Simulation summary

Task: estimate the DFT-PBEsol result for the band of the twist of CH2 bonded to C and two Ru (one mode per cell) at the reacting site after the step Et* → CH2=CH2* + H* (earlier: Et is adsorbed alone) on clean (0001) surface of ruthenium (1.0 nm² supercell) (remark: such values missed their lab check in r2SCAN+rVV10; the product may have lower forms).
Answer: harmonic frequency 806 cm^-1

Task: estimate the rev-vdW-DF2 result for the band of the twist of CH2 bonded to two C (the higher in wavenumber of 2 such; one mode per cell) at the reacting site after the step O-H* + SiMe3(NC4H8) → O-SiMe2(NC4H8)* + CH4 on low-cristobalite SiO2(101) (single-silanol coverage: 4.9 nm⁻²) (1.6 nm² supercell) (remark: such values missed their lab check in r2SCAN+rVV10; the product may have lower forms).
Answer: harmonic frequency 1223 cm^-1

Q: What does DFT (r2SCAN) give for a hydrogen–carbon defect pair (H(i)–C(N)) in 2H-AlN (charge +4, C1 symmetry, local vibrational mode: the 4th highest of 4, mainly a stretch of N-C) (remark: the structure may be metastable in r2SCAN; may lie within the host's longitudinal optical band)?
A: The harmonic vibrational frequency is 948 cm^-1, the harmonic frequency with ¹³C substituted for ¹²C at the defect C atom is 931 cm^-1 and the harmonic frequency ω with nitrogen-15 substituted for one nitrogen-14 atom at a distance of 1.50 Å from the defect's carbon is 938 cm^-1.

Task: estimate the r²SCAN+rVV10 result for a loss peak (mostly the scissor of NH2 bonded to Si) in the infrared difference spectrum (after less before, reacting groups only, field normal to the surface, 20 cm-1 line width) of the step N-H* + Hf(NMe2)4 → N-Hf(NMe2)3* + HNMe2 on β-Si3N4(10-10) with 4.5 NH2/nm² and 4.5 NH/nm² (1.3 nm² supercell) (remark: such values missed their lab check in r2SCAN+rVV10; the product may have lower forms).
Answer: harmonic frequency 1583 cm^-1

Q: What does DFT-PBEsol give for the band of the twist of SiH2 bonded to two O (mixed with the bend of OH bonded to two Zn; one mode per cell) at the reacting site after the step O-H* + O-SiH2(NEt2)* → (O)2SiH2* + HNEt2 (earlier: SiH2(NEt2)2 binds at O-H and loses NEt2 as HNEt2) on amorphous InGaZnO4 with 6.9 OH/nm² (1.2 nm² supercell) (remark: such values missed their lab check in r2SCAN+rVV10; one small patch, and a learned potential made the glass; the product may have lower forms)?
A: The harmonic frequency is 699 cm^-1.

Q: What does r²SCAN+rVV10 give for the band of the bend of SiH bonded to Ge and two Si (2 modes per cell) beside the reacting site before the step SiH4(g) → SiH3* + H* (at two bonded surface atoms (bare Ge and bare Ge)) on otherwise H-terminated Si(110) (1.3 nm² supercell)?
A: The intensity-weighted average harmonic wavenumber is 620 cm^-1 and the harmonic wavenumber after deuteration (H → D) is 459 cm^-1.

Task: estimate the PBEsol at r²SCAN's lattice result for a phosphorus–iron defect pair (P(N)–Fe(Ga)) in wurtzite GaN (space group P63mc) (charge -1, Cs symmetry, local vibrational mode: the highest of 3, mainly a stretch of Ga-P, in a phonon gap) (remark: its lab check passed, but had no case like this).
Answer: harmonic vibrational frequency 460 cm^-1

Q: What does DFT (r2SCAN) give for a phosphorus–phosphorus defect pair (P(In)–P(In)) in zinc-blende InP (space group F-43m) (charge 0, C1 symmetry, local vibrational mode: the 5th highest of 15 found about its light atoms) (remark: further local modes may be missing; may lie within the host's longitudinal optical band)?
A: The harmonic vibrational frequency is 357 cm^-1.

Q: What does r²SCAN+rVV10 give for a gain peak (mostly the rock of CH3 bonded to N; the highest in wavenumber of 3 such) in the infrared difference spectrum (after less before, reacting groups only, field normal to the surface, 20 cm-1 line width) of the step C-H* + Hf(NMe2)4 → C-Hf(NMe2)3* + HNMe2 on diamond (111) slab with every top-layer C capped by a single H (0.9 nm² supercell) (remark: the product may have lower forms)?
A: The harmonic frequency is 1274 cm^-1.

Q: What does rev-vdW-DF2 give for the band of the Mo-O stretch of O bonded to Ir and Mo (one mode per cell) at the reacting site after the step MoO2Cl2 → MoOCl2* + O* on clean (111) surface of iridium (1.0 nm² supercell) (remark: such values missed their lab check in r2SCAN+rVV10; the product may have lower forms)?
A: The harmonic frequency is 812 cm^-1.

Q: What does DFT (r2SCAN) give for an yttrium–carbon defect pair (Y(Zr)–C(O)) in ZrHfO4 (space group Pc) (polar orthorhombic phase, Hf and Zr in alternate (001) planes, charge -1, at a 4-fold site of O, C1 symmetry, local vibrational mode: the only one, an asymmetric Hf-C-Zr stretch) (remark: its lab check passed, but had no case like this)?
A: The harmonic vibrational frequency is 850 cm^-1 and the harmonic frequency with ¹³C substituted for ¹²C at the defect C atom is 822 cm^-1.

Task: estimate the rev-vdW-DF2 result for the band of the wag of CH2 bonded to C and two Mo (mixed with the wag of CH2 bonded to C and three Mo; one mode per cell) at the reacting site after the step Et* → CH2=CH2* + H* (earlier: Et is adsorbed alone) on clean (110) surface of molybdenum (1.1 nm² supercell) (remark: such values missed their lab check in r2SCAN+rVV10; the product may have lower forms).
Answer: harmonic frequency 1010 cm^-1

Task: estimate the PBEsol at r²SCAN's lattice result for Mg on Ga's site next to Si on Ga's site in zinc-blende GaP (space group F-43m) (charge 0, Cs symmetry, local vibrational mode: the 3rd highest of 4 found about its light atoms).
Answer: harmonic wavenumber for a supercell of 64 lattice sites with single-k-point sampling 442 cm^-1

Task: estimate the r²SCAN+rVV10 result for the band of the bend of OH bonded to two Hf (the higher in wavenumber of 2 such; one mode per cell) at the reacting site before the step OH* + MeSO3H → O3SMe* + H2O on hydroxylated monoclinic HfO2(-111), with 2.3 terminal OH and 2.3 bridging OH per nm² (1.3 nm² cell) (remark: such values missed their lab check in r2SCAN+rVV10).
Answer: harmonic frequency 1088 cm^-1 and harmonic wavenumber after deuteration (H → D) 789 cm^-1

Task: estimate the HSE06 at r²SCAN's lattice result for C on O's site in rutile SnO2 (space group P42/mnm) (charge -1, C2v symmetry, local vibrational mode: the only one, mainly a stretch of Sn-C) (remark: its lab check passed, but had no case like this).
Answer: harmonic vibrational frequency 907 cm^-1

Task: estimate the DFT-PBEsol result for the band of the Si-O stretch of OH bonded to Si (mixed with the bend of OH bonded to Si; motion of the slab's own bonds; the higher in wavenumber of 2 such; 3 modes per cell) on Si0.5Ge0.5(100) with every dimer's Si capped by OH and its Ge by H, the OH groups on alternate sides of the row (1.2 nm² supercell) (remark: one random arrangement of the alloy).
Answer: intensity-weighted average harmonic wavenumber 857 cm^-1